Computed values

Ga₃PAs₂ in No. 8 (under uniaxial strain of +2.4% in the [001] direction, other dimensions fixed) was studied in SevenNet-l3i5 (machine-learned potential), where its E_strain equals 4.138 meV per atom and its uniaxial stress (tension positive) equals 2.426 GPa.
WMoO6 in P4cc was studied in GGA-PBEsol, where its formation energy equals -2.08 eV atom⁻¹.
Within PBE+D3(BJ), NbPCl in No. 187 (P = 3 GPa) is found to have a cell parameter a of 3.214 angstrom, a c of 23.48 angstrom, a density ρ of 5.038 g/cm3, a mean nearest-neighbour (NN) spacing of 2.483 angstrom, a d_min(Nb–first shell) of 2.422 angstrom and a longest Nb bond length in the first coordination shell of 2.529 angstrom.
PdCu2AuSn2 in I4mm was studied in DFT-LDA, where its formation energy equals -0.21 eV atom⁻¹.
LiIrF₆ in No. 148 was studied in r²SCAN, where its magnetization M equals 0.25 μB/atom.
Within rev-vdW-DF2, Sc2InAl2N5 in R3m (R3m order with 12% unlike pairs) (remark: doubtful: it includes the strain energy of another functional's geometry) is found to have a formation energy of -1.27 eV atom⁻¹.
A 2D sheet of Ge₃S₄Se₂ was studied in GGA-PBEsol (remark: doubtful: the gap is so narrow that the bands may be crossed or inverted), where its calculated band gap equals 0.08 eV.
Within GGA-PBEsol, La₂Sb in No. 139 (+1.6% (001) biaxial strain) is found to have an out-of-plane strain normal to (001) of -1.004 %.
Within GGA-PBE, Co₃Cu₇Sb₃ in No. 173 is found to have a formation energy of 0.12 eV atom⁻¹.
Within GGA-PBE, MnCo7 in Cmm2 is found to have a cell parameter a of 4.967 angstrom, a unit cell dimension b of 8.204 angstrom, a c of 4.340 angstrom, a density ρ of 8.778 g/cm3, a mean nearest-neighbour (NN) spacing of 2.465 angstrom and a d_min(Mn–first shell) of 2.483 angstrom.
Within r²SCAN, ordered Zn₀.₅Cd₀.₅Ga₀.₅Al₁.₅O₄ in No. 160 (+1.5% (0001) biaxial strain) (remark: without LO-TO splitting) is found to have a highest phonon wavenumber at q = 0 (without LO–TO splitting) of 801 cm⁻¹.
ordered Mg₀.₅Cd₀.₂₅Zn₀.₂₅O in No. 123 was studied in MACE-MPA-0 (machine-learned potential), where its Hill shear modulus equals 68.67 GPa, its Young's modulus (Voigt–Reuss–Hill average) equals 178.0 GPa, its elastic stiffness constant C11 equals 221.7 GPa, its elastic stiffness constant C12 equals 110.4 GPa, its elastic stiffness constant C13 equals 108.0 GPa and its elastic stiffness constant C33 equals 215.3 GPa.
CoPdSn4 in P4/mmm was studied in MACE-MPA-0 (machine-learned potential), where its lowest optical phonon frequency at Γ (imaginary shown as negative) equals 62.34 cm⁻¹.
litharge (PbO) was studied in rVV10 (remark: without LO-TO splitting), where its highest phonon wavenumber at q = 0 (without LO–TO splitting) equals 387 cm⁻¹.
Within PET-MAD-S 1.6 (machine-learned potential), ordered Sn₂.₅Ge₁.₅Pb in No. 8 (remark: without LO-TO splitting) is found to have a highest phonon wavenumber at q = 0 (without LO–TO splitting) of 238 cm⁻¹.
Li4Cu2GeSb in P-4m2 (+1.2% biaxial strain in the (100) plane) was studied in GGA-PBE, where its density of electronic states g(E) within roughly 0.2 eV on either side of the Fermi level equals 0.215 states/eV per atom, its E_strain equals 1.612 meV per atom and its mean in-plane stress (negative in compression) equals 1.558 GPa.
Within GGA-PBEsol, Cd3In2Ge3C2 in P-6m2 (at 3 GPa) is found to have a density of electronic states g(E) within roughly 0.2 eV on either side of the Fermi level of 0.333 states/eV per atom.
Within MACE-MPA-0 (machine-learned potential), PdSe2 in Pbca (remark: doubtful: it includes the strain energy of another functional's geometry) is found to have a formation energy of -0.28 eV atom⁻¹.
SiGe11 in P3m1 was studied in PET-OMAD-S (machine-learned potential), where its V/N equals 22.5 Å³ per atom.
1T-TaSe₂ (-1% (0001) biaxial strain) was studied in PBE+D3(BJ) (remark: without LO-TO splitting), where its highest phonon wavenumber at q = 0 (without LO–TO splitting) equals 272 cm⁻¹.
Within PBE+D3(BJ), Zn₂PBr in No. 160 (+1% (0001) biaxial strain) is found to have a V/N of 23.7 Å³ per atom.
Within PBE+D3(BJ), TiSSe in No. 160 is found to have a V/N of 19.4 Å³ per atom.
Within GGA-PBEsol, BaAg₂In in No. 166 is found to have a density ρ of 6.960 g/cm3, a mean nearest-neighbour (NN) spacing of 2.935 angstrom, a cell parameter a of 4.788 angstrom, a c of 16.87 angstrom and an avg. NN distance at the In site (6 neighbors) of 2.809 angstrom.
Within GGA-PBE, LaIrIn₅ in No. 123 (+1.6% (001) biaxial strain) is found to have a V/N of 25.5 Å³ per atom.